Computed values

We ran r2SCAN+rVV10 on ErTe2Tl (R-3m, rhombohedral) and found that its phonon free energy at 50 K is 13 meV/atom, its phonon free energy at 100 K is 3 meV/atom, its phonon free energy at 200 K is -32 meV/atom, its phonon free energy at 298 K is -79 meV/atom, its phonon free energy at 600 K is -269 meV/atom and its phonon free energy at 1000 K is -580 meV/atom.
When monoclinic FeLi2O4Si (P21/c, monoclinic) is calculated with r2SCAN+U, the phonon free energy at 50 K is 83 meV/atom, the phonon free energy at 100 K is 82 meV/atom, the phonon free energy at 200 K is 76 meV/atom, the phonon free energy at 298 K is 64 meV/atom, the phonon free energy at 600 K is -6 meV/atom and the phonon free energy at 1000 K is -153 meV/atom.
We ran r2SCAN on LaGaIrO6 (P-31c) and found that its phonon free energy at 50 K is 65 meV/atom, its phonon free energy at 100 K is 63 meV/atom, its phonon free energy at 200 K is 52 meV/atom, its phonon free energy at 298 K is 34 meV/atom, its phonon free energy at 600 K is -57 meV/atom and its phonon free energy at 1000 K is -234 meV/atom.
We ran r2SCAN+rVV10 on Cd2HgS3 (Cc, monoclinic) and found that its phonon free energy at 50 K is 29 meV/atom, its phonon free energy at 100 K is 22 meV/atom, its phonon free energy at 200 K is -3 meV/atom, its phonon free energy at 298 K is -38 meV/atom, its phonon free energy at 600 K is -190 meV/atom and its phonon free energy at 1000 K is -451 meV/atom.
We ran r2SCAN on AuS3ScSr (P21/m, monoclinic) and found that its phonon free energy at 50 K is 33 meV/atom, its phonon free energy at 100 K is 29 meV/atom, its phonon free energy at 200 K is 11 meV/atom, its phonon free energy at 298 K is -18 meV/atom, its phonon free energy at 600 K is -150 meV/atom and its phonon free energy at 1000 K is -383 meV/atom.
We ran r2SCAN on Ir3O8Ru (Immm, orthorhombic) and found that its phonon free energy at 50 K is 81 meV/atom, its phonon free energy at 100 K is 80 meV/atom, its phonon free energy at 200 K is 74 meV/atom, its phonon free energy at 298 K is 62 meV/atom, its phonon free energy at 600 K is -9 meV/atom and its phonon free energy at 1000 K is -156 meV/atom.
We ran r2SCAN on CuGeTi (Pnma, orthorhombic) and found that its phonon free energy at 50 K is 35 meV/atom, its phonon free energy at 100 K is 33 meV/atom, its phonon free energy at 200 K is 17 meV/atom, its phonon free energy at 298 K is -9 meV/atom, its phonon free energy at 600 K is -131 meV/atom and its phonon free energy at 1000 K is -352 meV/atom.
When Sr2PdScO6 (P21/c) is calculated with r2SCAN, the phonon free energy at 50 K is 57 meV/atom, the phonon free energy at 100 K is 55 meV/atom, the phonon free energy at 200 K is 44 meV/atom, the phonon free energy at 298 K is 25 meV/atom, the phonon free energy at 600 K is -73 meV/atom and the phonon free energy at 1000 K is -258 meV/atom.